Simulation summary

According to r2SCAN+rVV10, the etch step *Co + *I → CoI(g) (the Co is an adatom, and takes I from the terrace) on Co(0001) with 1.2 I per nm² on its terrace (0.84 nm² cell) (remark: not checked against measurements; the open-shell product is less sure) has an E<sub>rxn</sub> to the isolated products of 4.16 eV and a product desorption energy of 4.13 eV. At the PBE0-D3(BJ)//ωB97X-D3(BJ) level, the gas-phase dissociative electron attachment e⁻ + TiCpBr → TiBr⁻ + Cp (remark: not checked against measurements) shows a reaction threshold energy from thermochemistry at 0 K of 3.52 eV. According to r2SCAN+rVV10//rev-vdW-DF2, the opening of the surface-bound cyclo[SiSiSi] ring into an adsorbed SiSiSi chain on the (321) face of molybdenum (remark: not checked against measurements; an adsorbate's atoms are at most weakly bonded to each other) has a reaction energy at infinite separation of the adsorbed species of -1.67 eV. According to LAK on r2SCAN geometries, a Ga atom (bonded to 5 O; 3.75 Å from the defect) at interstitial H (charge -1; as a hydroxyl; nearest metals Zn at 2.3 Å, In at 2.5 Å, Ga at 2.6 Å, In at 2.8 Å and In at 3.4 Å) in amorphous In-Ga-Zn-O (In:Ga:Zn = 3:2:1) (remark: such values missed their lab check; a learned potential made the glass; it may ionize in a larger cell; metals trap two of the electrons, and in HSE06 such forms are almost never as stable as charge +1; the sign means little, as η is near 1) has a ⁷¹Ga C_Q of 9.7 MHz. At the harmonic transition-state theory on rev-vdW-DF2 level, the reaction CNH* → NH* + C* on N-terminated ε-TaN(10-11) (remark: this method missed its lab check on barriers) shows a log10(k<sub>f</sub>/s⁻¹) at 200 °C of -1.7, a log10(k<sub>f</sub>/s⁻¹) at 300 °C of 0.9, a log10(k<sub>f</sub>/s⁻¹) at 400 °C of 2.8 and a lg(k<sub>rev</sub>/s⁻¹) at 300 °C, site-normalised, unit coverages of -3.9. At the rev-vdW-DF2//r2SCAN+rVV10 level, the ligand transfer O* + SF4 → O-SF3* + F*, which hands F to a top Mo atom (originally bonded to 6 O) on bare α-MoO3(010) (1.29 nm² cell) (remark: not checked against measurements; the slab may be too thin) shows an adsorption energy E<sub>ads</sub> prior to reaction, with negative values for exothermic adsorption of -0.23 eV, a product energy with respect to the separated reactants of 0.39 eV and a ΔE<sub>rxn</sub> (separated reactants → product, most favourable site found) of 0.29 eV. At the HSE06 level, Mo<sub>Ga</sub> in monoclinic gallium sesquioxide (minimum-energy configuration at every charge state) (remark: the supercell may bias an open shell's anisotropy; not checked against measurements) shows a minimum principal component of the elastic dipole tensor, charge state +2, Fermi level at the valence band maximum (positive for expansion) of 2.3 eV, an intermediate principal value of the force dipole tensor (elastic dipole, positive for dilation of the crystal) in the +2 charge state, E<sub>F</sub> at the valence band top of 6.0 eV and a largest principal elastic dipole component, q = +2, Fermi level referenced to and set at the VBM (positive sign for lattice dilation) of 7.5 eV. At the r2SCAN-D4//ωB97X-D3(BJ) level, the gas-phase ion-pair formation e⁻ + InF3(SMe2) → InF2(SMe2)⁺ + F⁻ + e⁻ (remark: not checked against measurements) shows a reaction threshold energy from thermochemistry at 0 K of 8.66 eV. According to rev-vdW-DF2//r2SCAN+rVV10, the etch step (*Ge)SiH2F + H(g) → *Ge• + SiH3F(g) (H• breaking the last Si-Ge back bond, from the Si side) on Ge(111), with one H on each top Ge atom (1.25 nm² cell) (remark: r2SCAN+rVV10 missed its lab check on barriers; no saddle was found; semilocal DFT tends to lower or remove radicals' barriers; the barrier from the intact adsorbed state is unknown) has an overall activation barrier including desorption (largest uphill energy difference from any state to a later one) of 0.20 eV. According to r2SCAN+rVV10, H2 adsorbed on amorphous SiO2 with 4.1 OH per nm², carrying the product of O-H* + Mo(PhEt)2 → O-Mo(PhEt)(PhEt·H)* (1.45 nm² cell) (remark: one patch of a glass that a learned potential made; the precursor's own reaction is doubtful; the slab has a lower form) has a minimum adsorbate–surface H–H distance of 2.16 Å and a net Bader charge of the adsorbed molecule of 0.01 e. According to ωB97M(2) with measured sublimation enthalpies and rev-vdW-DF2's formation energy of the solid, the reaction Mo(C6H6)2(g) + Si2H6(g) → MoSi2(s) + 2 C6H6(g) + 3 H2(g) (remark: the same calculation in ωB97M-V missed its lab check) has a Δ<sub>r</sub>H(298 K) of -3.27 eV. At the r2SCAN level, an In atom (neighbours O at 2.11, 2.12, 2.22, 2.24 and 2.29 Å; nearest metal Zn at 3.00 Å; 4.64 Å from the defect) at an O vacancy (charge +1; the missing O was bonded to 1 In, 1 Ga and 2 Zn; nearest metals Ga at 1.9 Å, Zn at 2.0 Å, Zn at 2.3 Å, In at 2.5 Å and Zn at 3.0 Å) in amorphous InGaZnO<sub>4</sub> cooled from the melt at 3 K/ps (remark: not checked against measurements; a learned potential made the glass; this method's Ga and In couplings were 30 to 70% too small in two measured radicals; the isotropic part lacks core polarization; this form is never the stable one in HSE06) shows a ¹¹⁵In hyperfine tensor average (A<sub>xx</sub> + A<sub>yy</sub> + A<sub>zz</sub>)/3 of 183 MHz, a smallest-magnitude principal value of the ¹¹⁵In hyperfine tensor of 179 MHz, a middle eigenvalue of the In-115 hyperfine matrix (ordered by magnitude) of 179 MHz and a principal value of A(¹¹⁵In) with the largest magnitude of 192 MHz. At the rev-vdW-DF2 level, the elementary step SiHI<sub>2</sub>* → SiI<sub>2</sub>* + H* at the Co/Si-terminated (110) surface of CoSi<sub>2</sub> (remark: not checked against measurements; an adsorbate has partly split) shows a reaction energy at infinite separation of the adsorbed species of -0.06 eV. At the TASK on r2SCAN geometries level, ZnO (space group P63mc) with 2.08% Ge occupancy of the Zn sites (8.8×10²⁰ Ge atoms per cm³) (non-SOC calculation, ordered array of neutral impurities, host at its undoped r2SCAN lattice constants) (remark: the same calculation in HSE06 missed its lab check) shows a computed E<sub>g</sub>(doped) − E<sub>g</sub>(undoped), taken between host-like band edges of -0.190 eV. According to r2SCAN, wolfram (space group Im-3m, #229) (under (112)[11-1] shear, all other stress components relaxed) has a strain perpendicular to the slip plane at a shear strain of 1.4% of 0.1 %, a strain perpendicular to the slip plane at a shear strain of 3.5% of 0.2 %, a strain perpendicular to the slip plane at a shear strain of 7% of 0.7 %, a strain perpendicular to the slip plane at a shear strain of 10.5% of 1.5 %, a strain perpendicular to the slip plane at a shear strain of 14% of 2.4 % and a strain perpendicular to the slip plane at a shear strain of 17.5% of 3.2 %. At the DD-PBE0 on HSE06 geometries level, Mg on In's site next to a vacancy of O in bixbyite In2O3 (space group Ia-3) (charge +2, spin 1/2, on the In site with 6 O at a mean 2.19 Å, about C1 symmetry, nucleus: In with 6 O at 2.11 to 2.27 Å, 2.27 Å from the atom with the most spin) (remark: the isotropic part lacks core polarization) shows an isotropic hyperfine coupling constant a<sub>iso</sub> for ¹¹⁵In of -60.3 MHz and an anisotropic ¹¹⁵In hyperfine interaction constant b (A∥ = a + 2b) of -1.80 MHz. According to HSE06 on r2SCAN+rVV10 geometries, a slab model of the orthorhombic Pbcn HfO<sub>2</sub> (110) surface (free-standing, 2 cation layers) (Miller indices referred to a 4.9 × 5.7 × 5.2 Å cell, clean surface) (remark: this method missed its lab check; the k-mesh can miss a band edge) has an IE from the bulk valence band edge (two-face mean) of 7.84 eV. According to rev-vdW-DF2, solid C8H20GeN2O2 (SMILES CN(C)CC[O][Ge][O]CCN(C)C) (molecular solid, SG P212121, 8 f.u./primitive cell) (remark: this method missed its lab check on differences between like compounds; this functional's sublimation energies depend on the pseudopotentials) has a ΔE<sub>sub</sub> (static, no vibrations) of 96.2 kJ mol⁻¹, a sublimation enthalpy at 298 K, estimated as the static lattice energy magnitude minus 2RT of 91.3 kJ mol⁻¹, an energy cost of breaking up the lattice into free molecules without geometry relaxation of 99.0 kJ mol⁻¹ and a molecular relaxation energy (gas-phase minimum minus isolated molecule at its crystal geometry) of -2.8 kJ mol⁻¹. At the rev-vdW-DF2 level, the reaction MoH2Cp2* → MoH2(cyclo[CCHCHCHCH])(Cp)* + H* on Mo/N-terminated β-Mo2N(001) (remark: this method puts whole depositions too far uphill) shows a reaction energy at infinite separation of the adsorbed species of -0.25 eV. At the RPBE//rev-vdW-DF2 level, SiH<sub>2</sub>F<sub>2</sub> adsorbed on the Co/Si-terminated CoSi(100) surface (remark: the same calculation in rev-vdW-DF2 missed its lab check on binding energies; some starts fell apart, so it may be short-lived) shows a harmonic-oscillator adsorption free energy at 10 Pa, 200 °C of 0.54 eV, a harmonic-oscillator adsorption free energy at 10 Pa, 300 °C of 0.78 eV and a harmonic-oscillator adsorption free energy at 10 Pa, 400 °C of 1.01 eV. At the r2SCAN level, a Zn atom (bonded to 4 O; 2.83 Å from the defect) at interstitial H (charge -1; as H on metal; nearest metals Zn at 1.6 Å, In at 2.0 Å, Zn at 2.8 Å, Zn at 3.5 Å and Zn at 3.6 Å) in amorphous In-Ga-Zn-O (In:Ga:Zn = 2:1:2) (remark: not checked against measurements; a learned potential made the glass; usually not the lowest form at this charge; without the cell's charged background, about 0.2 eV higher per unit of positive charge; with the core hole its sign may differ) shows an initial-state Zn 1s core-level binding energy shift relative to the Zn average in the defect-free film of 0.35 eV and an initial-state contribution to the Zn 1s binding energy shift, referenced to the same atom with no defect present of 0.01 eV. According to DD-PBE0 on HSE06 geometries, a V<sub>O</sub>-V<sub>Si</sub> pair in sinoite (disilicon dinitride oxide) (charge -1, spin 1/2, about C1 symmetry, nucleus: Si with 3 N at 1.63 to 1.78 Å and 1 O at 1.67 Å, 4.45 Å from the atom with the most spin) (remark: the isotropic part lacks core polarization) has a Si-29 contact hyperfine constant of -7.86 MHz and an anisotropic ²⁹Si hyperfine constant b (A∥ = a + 2b) of -1.05 MHz. At the HSE06 on r2SCAN+rVV10 geometries level, an unsupported 6-cation-layer ZrO<sub>2</sub> (100) slab cleaved from the monoclinic P21/c phase (biaxially strained by +1.5%, no adsorbates) (remark: not checked against measurements; the k-mesh can miss a band edge) shows a mean IE of the two faces of 8.27 eV, a χ (mean of both faces) of 3.34 eV and a computed energy band gap (counting any surface states) of 4.9 eV. At the CCSD(T)//ωB97X-D3(BJ) level, the gas-phase ion-pair formation e⁻ + SiH(OMe)3 → Si(OMe)3⁺ + H⁻ + e⁻ (remark: not checked against measurements) shows a reaction threshold energy from thermochemistry at 0 K of 9.46 eV. At the r2SCAN+rVV10 level, pseudomorphic Ni/Pd(100) shows a biaxial coherency strain relative to the film's own unstrained face-centered cubic (100) plane (positive in tension) of 12.2 % and a pseudomorphic biaxial strain against a bcc (100) layer at unchanged atomic volume (positive if stretched) of 0.0 %. At the r2SCAN+rVV10 level, the etch step HCl(g) → Cl (on 2 Ru) + H (on 3 Ru) (HCl breaking its H-Cl bond) on clean (10-10) surface of ruthenium (simulation cell with a 0.92 nm² cross-section parallel to the surface) (remark: not checked against measurements; its electronic state is in doubt; r2SCAN+rVV10's magnetism here may be an artefact) shows a product energy with respect to the separated reactants of -2.45 eV. According to vdW-DF2, SiMe3F adsorbed on bare NiAl(110) (associative (non-dissociative) adsorption at 1.08 nm⁻²) (remark: the same calculation in r2SCAN+rVV10 missed its lab check) has an energy of adsorption, negative when adsorption is favorable of -0.36 eV. At the PBE0-D3(BJ) on r2SCAN+rVV10 geometries level, the reaction Si-O + H2O → Si-OH + H-O of one molecule with one Si-O bond in Si<sub>32</sub>C<sub>16</sub>O<sub>48</sub>H<sub>32</sub> model of organosilicate glass (SiCOH) in which one bridge in four is CH<sub>2</sub> (at a typical Si–O–Si linkage of 131°, breaking bond 1.64 Å, target Si bonded to 2 O and 2 C, leaving O to 2 Si) (remark: not checked against measurements; the glass is a bond-switching model) shows an energy of the unreacted molecule adjacent to the bond vs. the isolated molecule and guest-free glass of -0.55 eV. At the B2GP-PLYP-D3(BJ)//ωB97X-D3(BJ) level, the gas-phase dissociation GeMe2I → GeMeI + CH3 (remark: not checked against measurements) shows a BDE at 0 K of 1.73 eV. At the detailed balance with unit sticking on RPBE//rev-vdW-DF2 level, Si-terminated HfSi(210) (lattice constants b < c < a) with adsorbed SiH<sub>3</sub>CH<sub>3</sub> (remark: the same calculation in rev-vdW-DF2 missed its lab check on binding energies) shows a log10 of the desorption rate constant in s⁻¹ at 200 °C of 11.9, a log10 of the desorption rate constant in s⁻¹ at 300 °C of 12.7 and a log10 of the desorption rate constant in s⁻¹ at 400 °C of 13.3. According to DD-PBE0 on HSE06 geometries, a Ge<sub>Si</sub>-Zn<sub>Si</sub> pair in elemental silicon (charge 0, spin 1, about Cs symmetry, nucleus: Si with 3 Si at 2.33 to 2.35 Å and 1 Zn at 2.44 Å, 3.92 Å from the atom with the most spin, mean of 2 alike) (remark: the ground state is unsure; the isotropic part lacks core polarization) has a Si-29 contact hyperfine constant of -30.3 MHz and an anisotropic ²⁹Si hyperfine constant b (A∥ = a + 2b) of -12.2 MHz. At the RPBE level, clean TiN(100) with adsorbed CH<sub>3</sub>F (associative (non-dissociative) adsorption at 0.86 nm⁻²) (remark: the same calculation in r2SCAN+rVV10 missed its lab check; the program warned about an electronic state) shows an energy of adsorption, negative when adsorption is favorable of -0.05 eV.